Formula	Case	Functional	Energy relative to the unstrained structure [meV atom⁻¹]	Uniaxial stress (tension positive) [N/m]
MgSnS2	two-dimensional crystal, uniaxial strain of +4% parallel to the shortest primitive vector	r2SCAN	5.782	1.322